DFT results

When the Mg-W-Rh compound Mg3WRh4 in I4/mmm is calculated with r2SCAN+D3(BJ)-ATM (remark: doubtful: it includes the strain energy of another functional's geometry), the ΔH_f is -0.47 eV per atom.

When the hafnium vanadium boride HfV2B6 in P6/mmm is calculated with DFT (PBEsol), the ΔH_f is -0.82 eV per atom.